Simulation summary

Formula & Symmetry & System & Method & Remark & EA [eV] \\
\hline
Pt$_{2}$S$_{3}$Se & - & neutral vacancy on the sulfur sublattice (VS) (site 1 of 3) in a sheet, calculated in a cell of 36 atoms & HSEsol & doubtful & 4.8 \\
triclinic PdTi$_{2}$S$_{6}$ & #2 & 2D form, 1L & HSE12 & - & 5.0 \\
Sr2CuCrO3S & P4/nmm & (100) surface, 3.9 Å film & r2SCAN+rVV10 & - & 1.4 \\
ScTaCo2Bi2 & Pmn21 & (100) surface, 8.6 Å film & DFT (LDA) & - & 4.2 \\
(010)-oriented orthorhombic Cu$_{2}$O$_{3}$ surface & #43 & 11.9 Å slab & LDA+U & - & 7.1 \\
(010)-oriented monoclinic HgBa$_{2}$O$_{2}$Br$_{2}$ surface & #12 & 8.5 Å slab & HISS+SOC & - & 1.6 \\
In3GaTe2Se2 & Pm & sheet, 2 layers & HSE06+D3 & doubtful & 4.3 \\
GaNaK$_{2}$As$_{2}$ & - & thin film exposing the (010) face, ca. 7 Å thick & DFT (r2SCAN) & - & 1.1 \\
(101)-oriented tetragonal CdAg$_{2}$I$_{4}$ surface & #121 & 5.7 Å slab & DFT (LDA) & - & 3.7 \\
AgAlTe2 & - & (010) film, about 9 Å thick ({110} on the underlying cubic axes) & TM & - & 4.1 \\
(11$\bar{2}$0)-oriented trigonal Ga$_{3}$NPSb surface & #156 & 5.6 Å slab & r2SCAN+SOC & - & 4.4 \\
(11$\bar{2}$0)-oriented hexagonal InScS$_{2}$ surface & #194 & 5.5 Å slab & DFT (r2SCAN) & - & 3.2 \\
(100)-oriented tetragonal PtK$_{2}$H$_{4}$ surface & #136 & 11.1 Å slab & DFT-PBEsol & - & 1.7 \\
SnRaF6 & R-3, no. 148 & (11-20)-oriented surface, 3.8 Å film & DFT-PBEsol & - & 3.4 \\
(11$\bar{2}$0)-oriented trigonal IrCuK$_{2}$H$_{6}$ surface & #164 & 5.6 Å slab & DFT (LDA) & - & 1.8 \\
(100)-oriented tetragonal SnAgBaNaSe$_{4}$ surface & #82 & 7.4 Å slab & DFT-PBEsol & - & 3.8 \\